Compound  Space group  Case  Method  Remark  Result
cubic BN  -  W_i center  DD-RSH-CAM  a lower state may be missing; this method missed its lab check  highest stable charge state 3 e; q_min (lowest stable charge state) -2 e
hexagonal La2O3  P-3m1  Li_i center  DD-RSH-CAM  a lower state may be missing; the carriers may be the host's own; a further charge may be stable; this method missed its lab check  highest stable charge state 1 e; q_min (lowest stable charge state) 0.00 e
alpha-SnO  P4/nmm  B_Sn center  DD-RSH-CAM  this method missed its lab check  highest stable charge state 1 e; q_min (lowest stable charge state) 0.00 e
zinc-blende GaAs  F-43m  O_As center  DD-RSH-CAM  this method missed its lab check  highest stable charge state 1 e; q_min (lowest stable charge state) -1 e
ferroelectric NbLiO3  -  S_O center  r2SCAN with HSE06 band edges  a further charge may be stable  highest stable charge state 6 e; q_min (lowest stable charge state) 0.00 e
cadmoselite (CdSe)  -  Cu_Cd center  DD-RSH-CAM  a further charge may be stable; this method missed its lab check  highest stable charge state 0.00 e; q_min (lowest stable charge state) -1 e
tetragonal PbTiO3  P4mm  Y on Pb's site  HSE06  a further charge may be stable; this method missed its lab check  highest stable charge state 1 e; q_min (lowest stable charge state) 0.00 e
monoclinic ZrO2  -  B_O center, on the 4e site with 3 Zr + 1 O neighbours at a mean 2.21 Å  HSE06  a further charge may be stable  highest stable charge state 5 e; q_min (lowest stable charge state) -3 e
HfO2  Pca21  interstitial N  HSE06  a lower state may be missing; a further charge may be stable; this method missed its lab check  highest stable charge state 3 e; q_min (lowest stable charge state) -3 e
3R-MoS2  R3m  Sn_S center, on the 3a site with 3 Mo neighbours at a mean 2.40 Å  DD-RSH-CAM  a charge may not be stable  highest stable charge state 1 e
alpha-Si3N4  -  Ir_Si center, on the 6c site with 4 N neighbours at a mean 1.74 Å  DD-RSH-CAM  a charge may not be stable; the carriers may be the host's own  highest stable charge state 2 e
tetragonal perovskite TiBaO3  -  P_Ti center  HSE06  the perfect host is probably unstable at 0 K; this method missed its lab check  highest stable charge state 1 e; q_min (lowest stable charge state) 0.00 e
ordered InAs0.25P0.75  P-43m  Se_P center, an ordered alloy  r2SCAN+rVV10 with HSE06 band edges  this method missed its lab check  highest stable charge state 1 e; q_min (lowest stable charge state) 0.00 e
bixbyite In2O3  Ia-3  H_O center  r2SCAN with HSE06 band edges  a further charge may be stable; this method missed its lab check  highest stable charge state 1 e; q_min (lowest stable charge state) 0.00 e
w-AlN  -  Ba_Al center  DD-RSH-CAM  a further charge may be stable; this method missed its lab check  highest stable charge state 2 e; q_min (lowest stable charge state) -1 e
alpha-Ga2O3  -  Gd_Ga center  DD-RSH-CAM  the carriers may be the host's own; a charge may not be stable  highest stable charge state 2 e